| Compound | Space group | Case | Theory | Remark | Ionization potential [eV] |
|---|---|---|---|---|---|
| SrGe2As2 | - | ultrathin sheet | DFT-LDA | - | 4.5 |
| AlInCl6 | - | S at the Cl position (S_Cl) in a sheet, 1 in 24 | HISS | doubtful | 8.8 |
| orthorhombic CrGdO3 | - | (100)-oriented surface, 11.0 Å film | HISS | not the ground state | 6.7 |
| CuBaPS4 | I-4 | (100)-oriented surface, 16.9 Å film | AM05 | - | 4.8 |
| HfCu2Se3 | P21/m | ultrathin sheet, 1 layer | HISS+SOC | - | 5.6 |
| PbFCl-type NdSF | - | (100)-oriented surface, 3.9 Å film | HSE | - | 7.1 |
| KBH4 | P42/nmc | (100)-oriented surface, 4.6 Å film | PBEsol+D3(BJ) | - | 6.6 |
| In5P2As3 | I-4m2 | (100)-oriented surface, 6.4 Å film | DFT-LDA | - | 5.2 |
| AlCsSe2 | Ama2 | (110)-oriented surface, 11.0 Å film | GGA-PBEsol | doubtful: the cells may differ in a second way, such as a distortion that only some of them made, so their differences needn't come from the stated change | 5.2 |
| FeLiCs2Cl6 | - | (110)-cut slab, about 14 Å thick | HSE | not the ground state | 7.6 |
| ZnCdMg2O4 | P3m1 | (11-20)-oriented surface, 6.7 Å film | r²SCAN | - | 5.8 |
| SrSbS2I | P21/m | (110)-oriented surface, 8.4 Å film | HISS | - | 6.9 |
| GeO2 | C2/m | (001)-oriented surface, 10.5 Å film | GGA-PBEsol | - | 8.3 |
| SrW2O6 | C2/m | (010) surface, 17.6 Å film | GGA-PBEsol | - | 6.0 |
| Cd5Se4Te | I-4 | (100) surface, 4.9 Å film | DFT-LDA | - | 5.7 |
| Sn2S3Se | Cm | sheet, 1 layer | PBEsol+D3 | doubtful | 6.4 |
| ReCs3O4 | I-42m | (100)-oriented surface, 6.7 Å film | r²SCAN | - | 2.7 |
| SnHf2Se5Te | Cm | ultrathin sheet, 2 layers | HSE06+D3 | doubtful | 5.8 |
| CuBa2LiP2 | P-6m2 | (11-20)-oriented surface, 8.6 Å film | DFT-LDA | - | 3.2 |
| Ga2AlN3 | Cmc21 | (100)-oriented surface, 4.7 Å film | GGA-PBEsol | - | 5.6 |
| YbOBr | P4/nmm | sheet, 3 layers | r2SCAN+D3(BJ) | 4f levels left out | 7.5 |
| Mn2GeBr6 | C2/m | sheet, 1 layer | r2SCAN+rVV10 | - | 6.5 |
| AlGa2B2P5 | Cm | (010)-oriented surface, 5.3 Å film | HISS | - | 6.1 |
| Mg2SnSiAs4 | I-4 | (100) surface, 12.0 Å film | DFT-LDA | - | 4.9 |